First-principles data

Compound & Symmetry & System & Theory & Remark & Result \\
\hline
InSb & F-43m, No. 216 & bismuth replacing antimony at the intrinsic stacking fault on the (111) plane, charge 0 & HSE06 on r2SCAN geometries (VASP) & not checked against measurements & segregation energy at the site closest to the fault plane (negative = bound) -0.003 eV; minimum segregation energy among sites near the fault, negative if attractive -0.006 eV \\
a-InGaZnO (In:Ga:Zn = 3:2:1) & - & Ga atom (bonded to 5 O; to 4 O without the defect; 2.51 Å from the defect) at interstitial H (charge -1; as a hydroxyl; nearest metals Zn at 2.5 Å, Ga at 2.5 Å, In at 2.7 Å, In at 2.8 Å and Ga at 3.0 Å) & HSE06 on r2SCAN geometries & such values missed their lab check; a learned potential made the glass; metals trap two of the electrons, and in HSE06 such forms are almost never as stable as charge +1 & C_Q (e²qQ/h) of ⁷¹Ga -17.9 MHz \\
Mo(CO)6 adsorbed on bare monoclinic WO3(001) & - & coverage 0.92 per nm², intact & r2SCAN+rVV10 & - & slab deformation energy 0.07 eV; molecular deformation energy on adsorption 0.03 eV; interaction energy (E_int) of the distorted fragments, adsorbate and surface -0.99 eV; nonlocal dispersion contribution to the adsorption energy -0.48 eV \\
pair of identically oriented InSe monolayers stacked as AbbA BccB & - & sites lettered from the bottom, anions in capitals, in an applied vertical field D/ε0, positive upward, atoms held fixed & r2SCAN+rVV10 & not checked against measurements & calculated E_g at 2 V/nm 1.485 eV \\